Simulation summary

Calculations on ordered Ba0.75Sr0.25FCl (space group I4mm, No. 107) with PBE+SOC (remark: doubtful: it includes the strain energy of another functional's geometry) yield an energy of mixing from BaFCl and SrFCl in the P4/nmm structure of 8.106 meV/atom.